Simulation summary

InAl4AsSb4 in I-4, at 1 GPa by TASK => effective mass of electrons 0.30 m_e
MgTiN2 in R-3m by hybrid DFT (HSE06) => effective mass of electrons 0.43 m_e